Simulation summary

Within r²SCAN, corundum-type rhodium(III) oxide is found to have a volume of 10.6 Å³ per atom.
BiLiNa2O4 [P2/m, no. 10] was studied in PBEsol, where its volume equals 12.0 Å³ per atom.